DFT results

Calculations on the reaction SiH2Cl* → SiHCl* + H* (decomposition of an adsorbed fragment; the group's H moves to a surface Si atom that is two bonds from its site, and its Si atom bonds to a surface Si atom that is two bonds from its site) at the two atoms of one dimer (Si-SiH2Cl and Si-Cl) on otherwise clean Si(001)-2×1 with an in-plane strain of −3.0% (A = 2.22 nm² per surface cell) with r2SCAN+rVV10 (remark: not checked against measurements; a state with two lone dangling bonds may have a lower, spin-polarized form) yield an energy change of the reaction of -0.77 eV. Calculations on gaseous Sb(SiMe3) (name: (trimethylsilyl)antimony) with B2GP-PLYP-D3(BJ)//ωB97X-D3(BJ) (remark: the singlet is spin-contaminated, so the true gap is probably about twice this) yield an E(singlet) − E(triplet) of 0.30 eV. Calculations on the gas-phase reaction GeMe3(NHMe) → GeHMe3 + HN=CH2 with r2SCAN-D4//PBE0-D3(BJ) (remark: not checked against measurements) yield a ΔH‡ (298 K), one step of 298.1 kJ mol⁻¹. Calculations on a bilayer of α-In2Se3 (fourfold side down) on α-In2Se3 (fourfold side up) midway between AcBbA BcCaB and AcBbA CaAbC stacking (stacking order: bottom → top, anions: uppercase, doping: symmetric dual gate, carrier temperature: 300 K, geometry: fixed) with rev-vdW-DF2 (remark: not checked against measurements) yield an electronic free energy relative to AcBbA BcCaB stacking with 3×10¹³ electrons per cm² of 20.15 meV per unit cell. Calculations on a freestanding 1.22 nm thick membrane with (11-20) surface orientation, made of Ru (elemental ruthenium) (P63/mmc, no. 194) (9 ML, T = 300 K, I ∥ [0001]) with DFT (r2SCAN) (remark: not checked against measurements; magnetic here, unlike the bulk, perhaps spuriously; functionals differ widely on its moments) yield a ballistic conductance per unit width of 17.3 G₀/nm, a ballistic conductance per unit area of 1.10 ×10¹⁵ S/m², a ballistic conductance per unit area relative to bulk of 0.655, an electrical conductivity normalized to the bulk value for the same constant relaxation time of 0.367 and a percentage of ballistic conductance carried by majority-spin electrons of 52 %. Calculations on the second intermediate in the aqueous cleavage of the Si-N bond of SiF3-NHSiH3 (a cluster model of silicon nitride) by HF with H3PO4 (3 further explicit waters, etchant at 1 mol/L, its parts already together, associative path; at this point: adduct) with B3LYP-D4/C-PCM yield a distance between the central Si and the leaving N of 1.919 angstrom. Calculations on Rh (metallic rhodium) (Fm-3m, no. 225) ([100] tensile test at a constant confining pressure of 4 GPa, other stresses relaxed, stress and strain measured from the hydrostatically compressed state) with DFT (r2SCAN) (remark: run without spin, though a magnetic state lies lower at the highest stress) yield a min. phonon freq. (10% tensile strain, small-supercell q-points, excl. Γ acoustic modes, imaginary if < 0) of 1.65 THz. Calculations on OsGe2 (C2/m) (r2SCAN structure, axes b < c < a) with DFT (r2SCAN) (remark: its Fermi surface is small, so slight doping could change this greatly; it has a gap, or nearly one, in some functional, so may be no metal) yield a ⟨vF⟩ of 2.25 ×10⁵ m/s. With transition-state theory on HSE06-D3(BJ)//r2SCAN+rVV10, we obtain for tricarbonyl(2,3-dimethylbutadiene)ruthenium adsorbed on a full inhibitor layer of butylphosphonic acid (bound by BuPO3H2 + OH* → PC4H10O3* + H2O; 3.4 per nm²), less one molecule per cell, on amorphous SiO2 with 4.1 OH per nm² (1.45 nm² cell, gas at 10 Pa) (remark: not checked against measurements; one patch of a glass that a learned potential made; the slab has a lower form; with estimated vibrations) a log10 of the fractional coverage of physisorbed or chemisorbed intact molecules in equilibrium with the gas at 250 °C, not counting reactions of -7.2. With BEEF-vdW on rescaled rev-vdW-DF2 geometries, we obtain for W-doped Mo(100) (one substitutional W in the topmost layer) (remark: the same calculation in rev-vdW-DF2 missed its lab check on pure metals; a whole plane shifted sideways, so it may depend on the slab's size) a W-for-Mo substitution energy vs. solid tungsten and molybdenum of 0.42 eV and a segregation energy ΔE_seg referenced to a like site 4.6 Å beneath the surface (negative values favour this site) of 0.40 eV. Calculations on gaseous ZnEt2(AsH3) (name: (arsine)diethylzinc) with binary-encounter-Bethe (BEB) theory on Hartree-Fock orbitals with an ωB97M-V threshold (remark: not checked against measurements) yield a peak electron-impact total ionization cross section (TICS) of 19.5 Å² and an electron energy at which the ionization cross section peaks of 70 eV. With r2SCAN + Boltzmann transport, we obtain for fcc Ir(100) with one adsorbed Ir atom per cell (surface area per cell: 118 Å²) (remark: this method missed its lab check) a non-specularity 1 − p of electron scattering (0 if specular) of 0.491, a one surface's contribution to (ρ − ρ0)d in a thick film of 3.64 μΩ cm nm, a diffuse scattering cross-section per defect, σ_diff of 26.6 Å² and a Δ(ρt) relative to the clean surface, per defect per nm² of 1.97 μΩ cm nm. Calculations on an O atom (in C4O4W; bonded to C; one of 2 alike) of reacted W(CO)6 (split into C4O4W (on Al and Ru) and 2 × CO (on Ru)) on clean (110)-oriented RuAl surface (areal coverage of 1.00 per square nanometer) with RPBE ΔSCF on r2SCAN+rVV10 geometries (remark: its lab check passed, but had no case like this; other products may be lower; a charge-transfer final state, so the main line may lie higher) yield a binding energy of the O 1s photoemission line (zero at the Fermi level, calibrated using one measured line) of 531.98 eV. Calculations on the gas-phase dissociation MoO2(NEt2) → MoO2 + NEt2 with PBE0-D3(BJ)//ωB97X-D3(BJ) (remark: not checked against measurements) yield a bond cleavage energy at 0 K of 3.79 eV. Calculations on H_i in a melt-quenched a-InGaZnO4 model, dT/dt = -270 K/ps during the quench with DD-PBE0 (remark: a learned potential made the glass; not checked against measurements; some of its traps are shallow in r2SCAN, and may ionise in a larger cell) yield a sample-to-sample standard deviation of the ε(+1/-1) charge transition level, each charge state at its most stable site of 0.25 eV. With CCSD(T)//ωB97X-D3(BJ), we obtain for the gas-phase dissociative ionization e⁻ + NtBu → (CH3)2CN + CH3⁺ + 2 e⁻ (parent molecule: tert-butylnitrene) (remark: not checked against measurements) a reaction threshold energy from thermochemistry at 0 K of 10.57 eV.